{"formula": "β-Si3N4(10-10) with 4.5 NH2 and 4.5 NH per nm²", "case": "band of the wag of NH2 bonded to Si (mixed with the bend of NH bonded to Hf and Si; motion of the slab's own bonds; the lower in wavenumber of 2 such; one mode per cell) at the reacting site after the step N-H* + HfCl4 → N-HfCl3* + HCl, 1.3 nm² cell", "xc": "rev-vdW-DF2", "remark": "not checked against measurements; the product may have lower forms", "out-of-plane IR intensity per cell [km/mol]": 8.2}
{"formula": "SiH3Cl* dissociation to SiH3* + Cl* on the (110) face of Si-terminated Mo3Si carrying 3.0 CO per nm²", "case": "1.35 nm² cell", "xc": "harmonic transition-state theory on r²SCAN+rVV10//rev-vdW-DF2", "remark": "the same calculation in rev-vdW-DF2 missed its lab check on clean surfaces' barriers", "log10(k_f/s⁻¹) at 200 °C": 10.1, "log10(k_f/s⁻¹) at 300 °C": 10.6, "log10(k_f/s⁻¹) at 400 °C": 10.9, "log10 k_b (s⁻¹ per site, unit coverages) at 300 °C": 10.2, "log10(s_r) at 300 °C, with s_r the reactive sticking coefficient without blocking by the layer": 0.0}
{"formula": "SnO2 (amorphous)", "case": "one Ar atom, at one cell's bottleneck, centred 1.53 Å from the nearest atom of the undisturbed glass, closest contact Ar to O 2.51 Å", "xc": "transition-state theory on r²SCAN+rVV10", "remark": "not checked against measurements; a learned potential made the glass; bonds of the glass change; what the saddle joins is unconfirmed; a lower path may be missing; the top is approximate, as no saddle converged; uncertain by an order of magnitude or more; a real film may be far more permeable", "log₁₀[P/(mol m⁻¹ s⁻¹ Pa⁻¹)] (that cell, dilute gas, 25 °C)": -105.4, "log₁₀[P/(mol m⁻¹ s⁻¹ Pa⁻¹)] (that cell, dilute gas, 200 °C)": -71.8, "log₁₀[P/(mol m⁻¹ s⁻¹ Pa⁻¹)] (that cell, dilute gas, 400 °C)": -54.7}
{"formula": "cubic BAs", "sg": "F-43m", "case": "in compression along [100], other stresses relaxed", "xc": "DFT (r2SCAN)", "lateral strain in the [010] direction at 24% axial compression [%]": 9.1, "lateral strain in the [010] direction at 26% axial compression [%]": 10.3, "lateral strain in the [010] direction at 28% axial compression [%]": 11.5, "lateral strain in the [010] direction at 30% axial compression [%]": 12.7}
{"formula": "Hf on Si's site near the interface of HfO2 on Si(001)", "case": "1.3 Å into the Si from interface 2, the lower (001) face of Si against HfO2, at a site bonded to 4 Si", "xc": "hybrid DFT (HSE06)", "remark": "one site in one model; shallow levels aren't counted; includes a wider rearrangement of the stack; its depth differs with its charge", "stable charge state at the Si VBM [e]": 2, "thermodynamically stable charge state for E_F at the Si CBM [e]": -2}
{"formula": "wurtzite ZnO", "sg": "P63mc", "case": "Ga on Zn's site next to Li on Zn's site, in its lowest form at each charge", "xc": "DD-r²SCAN", "remark": "not checked against measurements", "Ω_rel at q = 0 [Å³]": -3.8, "strain derivative of the formation energy in charge state 0 under tensile biaxial strain in the (001) plane [meV/%]": 37, "strain sensitivity of the defect formation energy under [100] uniaxial tensile stress, signed minimum over orientations (q = 0) [meV/%]": 9, "strain derivative of the defect formation energy for uniaxial stress along [100] (tensile strain positive), charge state 0, maximum over defect orientations [meV/%]": 11}
{"formula": "gallium zinc oxide (amorphous, 1 Ga per 1 Zn)", "case": "O atom (bonded to 2 Ga and 1 Zn; 2.82 Å from the defect) at an O vacancy holding one H (charge -1; as H on metal; the missing O was bonded to 1 Ga and 2 Zn; nearest metals Ga at 1.7 Å, Zn at 2.0 Å, Zn at 2.3 Å, Zn at 2.8 Å and Ga at 3.6 Å)", "xc": "DFT (r2SCAN)", "remark": "such values missed their lab check; a learned potential made the glass; it may ionize in a larger cell; metals trap two of the electrons", "C_Q (e²qQ/h) of ¹⁷O [MHz]": 4.97, "electric field gradient asymmetry parameter": 0.89}
{"formula": "tetragonal NbAs", "sg": "I41md", "case": "freestanding (001) thin film (t = 2.95 nm), 20 atomic layers, unlike faces with the top one Nb-terminated, with 8.3 F atoms/nm² adsorbed in an ordered layer on the top face", "xc": "DFT (r2SCAN)", "remark": "not checked against measurements; for the clean film: magnetic here, unlike the bulk, perhaps spuriously", "[E(slab + n F) − E(slab) − (n/2) E(F2)]/n without ZPE [eV]": -4.64}
{"formula": "Ge(100)-(2×1) with every dimer capped by one OH and one H, the OH groups aligned on one side of the row", "case": "Hf atom (in C8H25HfN4; bonded to 4 N, and to 2 O of the surface) of reacted Hf(NMe2)4 (turned into C8H26HfN4O (with H2O from the slab, on Ge and O)), coverage 0.78 per nm²", "xc": "r²SCAN ΔSCF on r²SCAN+rVV10 geometries", "remark": "not checked against measurements; other products may be lower; less sure for a transition metal in a compound", "Hf 4f7/2 core-level binding energy shift relative to hafnium bonded to 4 nitrogen atoms in gas-phase tetrakis(dimethylamido)hafnium [eV]": -0.22, "Hf 4f7/2 initial-state shift vs. Hf bonded to 4 N in gas-phase Hf(NMe2)4 [eV]": 0.99, "final-state (screening) contribution to the Hf 4f7/2 core-level shift relative to Hf bonded to 4 N in gaseous Hf(NMe2)4 [eV]": -1.21}
{"formula": "indium zinc oxide (amorphous, 2 In per 1 Zn)", "case": "In atom (bonded to 4 O; to 5 O without the defect; 1.98 Å from the defect) at an O vacancy (charge 0; the missing O was bonded to 3 In; nearest metals In at 1.6 Å, In at 2.0 Å, In at 2.4 Å, Zn at 3.1 Å and In at 3.5 Å)", "xc": "HSE06 on r²SCAN geometries", "remark": "such values missed their lab check, which had only other elements; a learned potential made the glass", "QCC C_Q for In-115 [MHz]": 151}
{"formula": "α-cristobalite SiO2(101) with a single-silanol density of 4.9 nm⁻²", "case": "reaction Zr-O-H* + Sn(NMe2)4 → Zr-O-Sn(NMe2)3* + HNMe2 (next cycle's ligand exchange; following O-H* + ZrCl4 → O-ZrCl3* + HCl and then O-ZrCl3* + H2O → O-ZrCl2(OH)* + HCl and then O-ZrCl2(OH)* + H2O → O-ZrCl(OH)2* + HCl and then O-ZrCl(OH)2* + H2O → O-Zr(OH)3* + HCl; the grafted Zr is bonded to one O and one OH of the surface), 1.63 nm² cell", "xc": "HSE06-D3(BJ)//r²SCAN+rVV10", "computed initial band gap E_g of the thin slab with its surface states [eV]": 7.48, "position of the slab's highest filled level on the vacuum scale prior to the reaction step [eV]": -8.62, "pre-reaction slab LUMO (vs. vacuum) [eV]": -1.14, "computed band gap E_g of the thin slab with surface states at the transition-state geometry [eV]": 4.36, "computed thin-slab E_g including surface states after reaction and desorption of any gaseous byproduct [eV]": 3.78, "highest occupied level of the slab relative to the vacuum level after the reaction and removal of any gaseous product [eV]": -5.18}
{"formula": "H2 adsorbed on Mo(110) precovered with 2.3 (EtCp) per nm²", "case": "1.75 nm² cell", "xc": "rev-vdW-DF2", "remark": "this method missed its lab check on clean surfaces; an adsorbed state may be short-lived; it may split as it lands; the clean surface's cell may differ in width", "ΔE_ads relative to the clean surface (positive = weaker adsorption) [eV]": 0.24}
{"formula": "beta-SiC", "case": "boron replacing carbon neighboring boron replacing carbon (BC–BC), 3C polytype, charge +1, spin 1/2, about Cs symmetry, nucleus: Si with 3 C at 1.88 to 1.89 Å and 1 B at 1.96 Å, 1.96 Å from the atom with the most spin, mean of 2 alike", "xc": "DD-PBE0 on HSE06 geometries", "remark": "probably depends on the cell's size", "spin density integrated over the atom's Voronoi cell [electrons]": 0.016}
{"formula": "trigonal Nb2N", "sg": "P-31m", "case": "manganese at an interstitial site (Mn_i)", "xc": "DFT (r2SCAN)", "remark": "not checked against measurements; it pushes an atom of N off its site", "solution energy of Mn relative to bulk Mn [eV]": 4.82}
{"formula": "bixbyite In2O3", "sg": "Ia-3", "case": "Al on In's site next to Zr on In's site, charge +1, on the In site with 6 O at 2.18 Å and the In site with 6 O at 2.13 to 2.23 Å, atom: Al with 6 O at 1.96 to 2.03 Å, part of the defect", "xc": "PBEsol ΔSCF on r²SCAN geometries", "remark": "such values missed their lab check, which had only other elements", "Al 2p core-level shift with respect to Al_In in the 0 charge state [eV]": 0.33}
{"formula": "gas-phase dissociation HfCl3(hmds) → HfCl2(hmds) + Cl", "case": "hmds: bis(trimethylsilyl)amido", "xc": "ωB97M-V//ωB97X-D3(BJ)", "remark": "not checked against measurements", "ΔE_diss(0 K) [eV]": 5.26}